DFT results

palmierite-type Ba3Nb2O8 (R-3m) (+0.5% biaxial strain in the (0001) plane) was studied in PET-OMat-S+D3(BJ) (machine-learned potential), where its energy relative to the unstrained structure equals 0.257 meV per atom and its average in-plane stress (tensile positive) equals 0.454 GPa.
tetragonal Ni₂YB₂C (I4/mmm) (shear strain of +4.5% between the [001] and [100] directions) was studied in SevenNet-l3i5 (machine-learned potential), where its energy relative to the unstrained structure equals 3.116 meV per atom and its tangential stress equals 2.061 GPa.
Within MACE-MPA-0 (machine-learned potential), orthorhombic PdBaF₅ (Immm) (+1% biaxial (001) strain at constant perpendicular cell length) is found to have an energy relative to the unstrained structure of 1.618 meV per atom and an average in-plane stress (tensile positive) of 1.270 GPa.
Within PBEsol, orthorhombic V₂O₅ (Pmmn) (shear strain of +1.5% between the [010] and [001] directions) is found to have an energy relative to the unstrained structure of 0.288 meV per atom and a tangential stress of 0.483 GPa.
W5Ta (P4/mmm) (-2% biaxial strain in the (001) plane) was studied in EAM (force field), where its energy relative to the unstrained structure equals 19.80 meV per atom and its average in-plane stress (tensile positive) equals -9.819 GPa.
Within PBEsol, α-AgSbS2 (C2/c) (+2.4% biaxial strain in the (100) plane) is found to have an energy relative to the unstrained structure of 3.183 meV per atom and an average in-plane stress (tensile positive) of 0.962 GPa.
orthorhombic Al₃N₂As (Cmc2₁) (ε_biax = +2.25% in the (001) plane) was studied in PET-OMAD-S (machine-learned potential), where its energy relative to the unstrained structure equals 12.35 meV per atom and its average in-plane stress (tensile positive) equals 6.322 GPa.
Within PET-OMAD-S (machine-learned potential), TaP (I41md) (+1.6% uniaxial strain along [110], other dimensions held) is found to have an energy relative to the unstrained structure of 5.402 meV per atom and a uniaxial normal stress (compression negative) of 6.743 GPa.
Within PET-OMAD-S (machine-learned potential), rhombohedral Sc₂AsSb (R-3m) (+1.5% biaxial (10-10) strain at constant perpendicular cell length) is found to have an energy relative to the unstrained structure of 5.186 meV per atom and an average in-plane stress (tensile positive) of 2.447 GPa.
Within GFN1-xTB (tight binding), orthorhombic In₅PAs₄ (Imm2) (ε_biax = +1.5% in the (100) plane) is found to have an energy relative to the unstrained structure of 3.121 meV per atom and an average in-plane stress (tensile positive) of 1.221 GPa.
monoclinic Sb₂SSeTe (C2/m) (ε_biax = -2% in the (100) plane) was studied in vdW-DF2, where its energy relative to the unstrained structure equals 6.155 meV per atom and its average in-plane stress (tensile positive) equals -1.545 GPa.
bcc V (uniaxial strain ε = +0.75% along [111]) was studied in MEAM (force field), where its energy relative to the unstrained structure equals 0.317 meV per atom and its uniaxial normal stress (compression negative) equals 0.999 GPa.